Simulation summary

VZrPtS$_{6}$ (P3m1)
functional: rVV10
density: 4.844 g/cm³
mean distance to the nearest neighbour: 2.476 Å
lattice constant a: 3.567 Å
lattice constant c: 16.48 Å
mean distance from the V site to its 6 nearest neighbours: 2.447 Å

Na$_{2}$HgGeSe$_{4}$ (I$\bar{4}$2m)
functional: HSE
density: 5.302 g/cm³
mean distance to the nearest neighbour: 2.615 Å
lattice constant a: 7.646 Å
lattice constant c: 6.803 Å
mean distance from the Na site to its 14 nearest neighbours: 3.467 Å

Ba4P2FBr (P2/m)
functional: r²SCAN
density: 4.304 g/cm³
mean distance to the nearest neighbour: 3.178 Å
lattice constant a: 7.787 Å
lattice constant b: 4.648 Å
lattice constant c: 8.040 Å
β of the conventional cell: 109.7 °

Zr$_{2}$PdZn (P4/mmm)
functional: r²SCAN
density: 7.979 g/cm³
mean distance to the nearest neighbour: 2.881 Å
lattice constant a: 3.393 Å
lattice constant c: 6.404 Å
mean distance from the Zn site to its 12 nearest neighbours: 3.018 Å